Computed values

Crystal & Case & Functional & Remark & Result \\
\hline
CH3CNHCH3* on the Ni-terminated δ-Ni2Si(100) surface (axes b < a < c) & - & rev-vdW-DF2 & - & shortest bond from adsorbate C to surface Ni 1.87 Å; C-C bond length within the adsorbate 1.50 Å; longest C-N bond length within the adsorbate 1.45 Å \\
CH3CH(CH2)NCHCNC(CH2)CH2(ads) on Ni(111) & - & rev-vdW-DF2 & - & shortest bond from adsorbate C to surface Ni 1.90 Å; shortest bond from adsorbate N to surface Ni 1.92 Å; longest C-C bond length within the adsorbate 1.54 Å; longest C-N bond length within the adsorbate 1.49 Å \\
CF2 adsorbate on a clean NiAl(110) substrate & not dissociated, surface concentration 1.08E14 cm-2 & vdW-DF2 & at best metastable, as a reacted form is lower in r2SCAN+rVV10 & shortest bond from adsorbate C to surface Ni 1.83 Å \\